Sr2RhCoSi2 (P-4m2, #115) ((001) biaxial strain, ε = +1.2%) was studied in GGA-PBEsol, where its density of states within about 0.2 eV of the Fermi level equals 0.556 states/eV per atom and its mean in-plane stress, positive in tension equals 1.573 GPa.

Within GGA-PBEsol, D022 VPt3 ((001) biaxial strain, ε = +2.4%) is found to have a density of states within about 0.2 eV of the Fermi level of 0.962 states/eV per atom, a mean Fermi velocity of 2.801 10⁵ m/s, a spin polarisation near the Fermi level of 20.18 %, a largest spin moment on one atom of 0.304 μB, an energy relative to the unstrained cell of 16.75 meV/atom and a mean in-plane stress, positive in tension of 7.729 GPa. As measured, unstrained VPt3 (phase not stated) has an ordered moment of 1 μB (for V, 1.7 K, atomically ordered).